First-principles data

crystal, symmetry, system, theory, remark, result
hafnium tantalum carbide HfTa3C4, "Pm-3m, #221", "nitrogen-for-carbon substitution (next to 2 Hf and 4 Ta), on 1 of 16 sublattice sites", DFT-PBE, doubtful, substitutional energy -1.2 eV
vanadium niobium oxide VNbO5, "P2/m, #10", -, DFT-PBEsol, -, average electron effective mass 1.23 m_0
RhNiAl2, P4/mmm, "(110) surface, 10.4 Å film", DFT-PBEsol, -, average nearest-neighbor distance 2.476 angstrom; z_max − z_min of the slab's atomic positions 8.471 angstrom; separation of the closest pair of atoms 2.400 angstrom
double perovskite Ba2LiO6Re, -, "(110) slab, 8.6 Å thick film", DFT-PBEsol, -, average nearest-neighbor distance 2.054 angstrom; z_max − z_min of the slab's atomic positions 8.291 angstrom; separation of the closest pair of atoms 1.787 angstrom